Simulation summary

wurtzite AlP (space group P6₃mc); WC; elastic constant C13: 46.21 GPa; elastic constant C33: 172.6 GPa; elastic constant C44: 35.97 GPa; Poisson's ratio (Hill average): 0.283; Vickers hardness (empirical estimate): 6.664 GPa; longitudinal speed of sound in a polycrystal: 7.888 km/s; vs observed: AlP (zincblende, F-43m): Knoop hardness 500 kgf/mm² (300 K)